Calculated properties

[r2SCAN+rVV10] carbon-doped oxide (SiCOH) with one CH3 for every three Si (amorphous Si30C10O55H30 model), one He atom, one amorphous cell, at the diffusion path's bottleneck, nearest atom 2.08 Å from its center in the gas-free matrix, minimum penetrant–matrix distance He–H 2.19 Å (remark: the glass is a bond-switching model): length of the hop over the barrier = 5.3 Å, largest net move of an atom of the glass in the hop over the barrier = 0.2 Å, barrier of that single hop from its shallower side (at coarser settings) = 0.05 eV, barrier of that single hop from its deeper side (at coarser settings) = 0.07 eV
[r2SCAN + SOC + Boltzmann transport with a constant relaxation time] LuNiAl4 (Cmcm), r2SCAN structure, axes a < c < b (remark: the same calculation in r2SCAN missed its lab check on Hall coefficients for a constant mean free path; so anisotropic that a polycrystal's value can lie far from the mean): ordinary weak-field Hall coefficient at 295 K (negative if electron-like) (field along a) = 2.15 ×10⁻¹⁰ m³/C, ordinary weak-field Hall coefficient at 295 K (negative if electron-like) (field along b) = 1.12 ×10⁻¹⁰ m³/C, ordinary weak-field Hall coefficient at 295 K (negative if electron-like) (field along c) = 0.631 ×10⁻¹⁰ m³/C, ordinary weak-field Hall coefficient at 295 K (negative if electron-like) (averaged over directions) = 1.30 ×10⁻¹⁰ m³/C
[r2SCAN+rVV10] rutile cell of 8 TiO2 formula units in which 1 Dy and 1 Ta occupy Ti sites, most stable configuration found, cell and ions fully relaxed, Cm symmetry (remark: not checked against measurements): mean bond length of Ti = 1.943 Å, shortest bond of Ti = 1.820 Å, effective coordination number of Ti = 5.5, largest displacement of Ti from its ideal site = 0.28 Å, mean bond length of Dy = 2.194 Å, shortest bond of Dy = 2.162 Å
[rev-vdW-DF2] surface-bound CH3OH on silicon-terminated Mo3Si(110) (remark: this method missed its lab check on binding energies): harmonic free energy of adsorption at 10 Pa (200 °C) = 0.48 eV, harmonic free energy of adsorption at 10 Pa (300 °C) = 0.72 eV, harmonic free energy of adsorption at 10 Pa (400 °C) = 0.95 eV
[transition-state theory on r2SCAN+rVV10] H-terminated Si(001)-(2×1) under −3.0% biaxial strain, reaction SiCl2(g) + H* → SiHCl2* (insertion in a surface bond) at a surface Si atom, 2.22 nm² surface cell (remark: not checked against measurements): log10 of the rate of crossing the barrier in s⁻¹ (from the gas at 1 Torr, per free site, 400 °C) = 1.2, log10 of the rate of crossing the barrier in s⁻¹ (from the gas at 1 Torr, per free site, 600 °C) = 1.3, log10 of the rate of crossing the barrier in s⁻¹ (from the gas at 1 Torr, per free site, 800 °C) = 1.4, log10 of the rate of crossing the barrier in s⁻¹ (from the gas at 1 Torr, per free site, 1000 °C) = 1.5, log10 of the rate constant of crossing the barrier in s⁻¹ (from the adsorbed state, 400 °C) = 8.8, log10 of the rate constant of crossing the barrier in s⁻¹ (from the adsorbed state, 600 °C) = 9.7
[PBEsol ΔSCF on r2SCAN+rVV10 geometries] Ru(0001) slab with H adatoms in threefold fcc sites at full monolayer coverage, surface Ru atom (bonded to H and 9 Ru, and to C of the adsorbate; level with the adsorbate-free surface's top heavy atom) beside reacted 3-hexyne (turned into C6H11 (with H from the slab, on H and Ru)), adsorbate coverage of 0.99 per nm² (remark: its lab check passed, but had no case like this; other products may be lower): core-level Ru 3d5/2 binding energy (from the Fermi level, calibrated to one measured line) = 279.78 eV, core-level Ru 3d5/2 binding-energy shift (relative to the substrate's own line) = -0.21 eV
[rev-vdW-DF2] reaction N2H4* + F* → NH2NH* + HF* on the Mo(321) surface: N-H distance in the transition state (breaking bond) = 1.74 Å, H-F distance in the transition state (forming bond) = 1.00 Å, magnitude of the transition state's imaginary frequency (rigid slab) = 95 cm-1, net Bader charge on the adsorbate in the transition state = -0.56 e, zero-point correction to the forward barrier = -0.10 eV
[DFT-HSE06] molybdenum diphosphide (MoP2) (Cmc2_1), r²SCAN geometry, a < c < b setting: mean Fermi velocity = 4.38 ×10⁵ m/s